| crystal | space group | case | method | remark | result | observed |
|---|---|---|---|---|---|---|
| Al2CFe2La2(010) | C2/m, #12 | 6.3 Å thick film | r²SCAN+rVV10 | - | D(E) averaged from about 0.2 eV below to about 0.2 eV above EF 0.950 states/eV per atom | - |
| CaAu4P2 | P42/mnm | - | MS-B86bl | - | computed electronic band gap 0.00 eV | - |
| Cr2Mo3N5 | P-6m2, #187 | neutral V_N (next to 6 Cr), vs. pure elements, 40 atoms/cell | DFT (PBEsol) | - | formation energy E_f 1.03 eV | - |
| BaPdO3 | C2/m | - | TASK | doubtful | electron effective mass m* 1.35 m₀ | - |
| AlFe2(110) | I41/amd, #141 | 5.0 Å thick film | MACE-MPA-0 (machine-learned potential) | - | surface energy γ 2.05 J/m2 | - |
| Br2O2Pb4S(010) | C2/m, #12 | 6.1 Å thick film | r²SCAN+rVV10 | - | surface energy γ 0.60 J/m2 | - |
| Co5IrTi2V4 | Imm2, #44 | - | r2SCAN meta-GGA | - | formation enthalpy -0.33 eV per atom | - |
| HfTi2VO8 | Immm | (010) surface, 9.8 Å film | vdW-DF2 | - | D(E) averaged from about 0.2 eV below to about 0.2 eV above EF 0.193 states/eV per atom; spin polarization near the Fermi level 93.44 %; largest single-site spin moment (m_max) 1.684 μB | - |
| Co2B | I4/mcm | P substituting for B, 1 in 8 | DFT (PBEsol) | - | energy of substitution -0.11 eV | - |
| LaLuO3 | R-3, #148 | - | HSE12s | - | computed electronic band gap 5.70 eV | LaLuO3 (perovskite, Pnma): optical gap = 5.6 eV |
| CrPd3Ti4(110) | P4/mmm, #123 | 10.3 Å thick film | MACE-MPA-0 (machine-learned potential) | - | surface energy γ 1.72 J/m2 | - |
| AgBPdPt(11-20) | R3m, #160 | 6.1 Å thick film | r²SCAN+SOC | - | work function φ 4.79 eV | - |
| Cs2ZnCl3F2 | Amm2 | - | DFT (PBEsol) | doubtful: the cell and its end members may not have kept one structure | mixing enthalpy with respect to P4/mmm Cs2ZnF5 and P4/mmm Cs2ZnCl5 -1.576 meV per atom | - |
| Pb3SSe2(010) | C2/c, #15 | 19.2 Å thick film | r2SCAN meta-GGA | - | surface energy γ 0.41 J/m2 | - |
| Nb4Co5Sb5 | I-4 | Ti substituting for Nb, 1 in 8 | MS0 | doubtful | net magnetic moment of the simulation cell (spin only) 1 μB | - |
| IrO3Sr2(100) | Immm, #71 | 3.6 Å thick film | BEEF-vdW | doubtful | work function φ 2.56 eV | - |